Calculated properties

At the HSE06 (partly with r2SCAN force constants) + T-matrix and Boltzmann transport level, a Zr-on-Zn substitution in rhombohedral IGZO in R3m, rhombohedral (ordered model, q = +2, n_def = 1×10²⁰ cm⁻³, without phonon-carrier scattering) (remark: the same calculation in r2SCAN missed its lab check on dopants that give free carriers; the real, disordered material conducts heat much less well) shows a mean phonon-defect scattering rate at 1.5 THz (mass perturbation only) of 0.093 ns⁻¹.